{"formula": "monoclinic Ta2Nb4As3Bi3", "sg": "Cm", "case": "(100) in-plane biaxial strain of +1.5%", "xc": "r2SCAN", "maximum first-shell Nb–neighbour separation r_max [Å]": 2.889, "ε_zz (z normal to the (100) plane) [%]": -1.502}
{"formula": "Co4PdMn", "sg": "Cm", "xc": "HSE06", "DOS within ~0.2 eV of E_F [states/eV per atom]": 0.248, "spin polarization around the Fermi energy [%]": -12.55, "maximum local spin moment [Bohr magnetons]": 3.722}
{"formula": "trigonal H2Ca2O3", "sg": "P-3m1", "case": "-1.6% axial strain in the [11-20] direction", "xc": "rev-vdW-DF2", "m_e* [m_0]": 0.52}
{"formula": "rhombohedral Mg2RhAl3", "sg": "R-3m", "case": "at p = 20 GPa", "xc": "WC", "calculated energy gap [eV]": 0.0}
{"formula": "CdO", "sg": "Fm-3m", "case": "+2% biaxial strain in the (001) plane", "xc": "LDA", "DOS within ~0.2 eV of E_F [states/eV per atom]": 0.192, "mean Fermi speed [10⁵ m/s]": 2.325}
{"formula": "Sr2GeO2Te2", "sg": "C2/m", "xc": "MACE-MPA-0 (machine-learned potential)", "softest optical mode frequency at q = 0 (negative if unstable) [1/cm]": -131.4}
{"formula": "Ti2Mo2C3", "sg": "R-3m", "xc": "HSE06", "formation enthalpy [eV/atom]": -0.4}
{"formula": "tetragonal Ti4VAl3", "sg": "I4/mmm", "case": "keeping the Ti4VGa3 lattice", "xc": "HSE06", "calculated energy gap [eV]": 0.0}
{"formula": "triclinic Y2SnTe4", "sg": "P1", "case": "ordered P1 structure", "xc": "PET-OMAD-S (machine-learned potential)", "volume per atom [Å3/atom]": 34}
{"formula": "tetragonal Hf6Ga2C", "sg": "P4/mmm", "xc": "PBEsol", "stiffness matrix element C33 [GPa]": 193.1, "stiffness matrix element C44 [GPa]": 74.60, "Poisson's ratio (Voigt–Reuss–Hill average)": 0.273, "aggregate compressional wave velocity V_P [km s⁻¹]": 4.319, "aggregate shear-wave velocity V_S [km s⁻¹]": 2.414, "elastic Debye temperature θ_D [K]": 304.5}
{"formula": "tetragonal MgTaBi", "sg": "P4/nmm", "xc": "LDA", "calculated energy gap [eV]": 0.0}
{"formula": "monoclinic Bi6S2Se2Te5", "sg": "C2/m", "xc": "r2SCAN+D3(BJ)", "density ρ [g/cm^3]": 7.262, "mean NN distance [Å]": 2.926, "unit-cell parameter a [Å]": 22.04, "lattice constant b [Å]": 4.249, "lattice parameter c [Å]": 10.66, "conventional-cell β [°]": 104.5}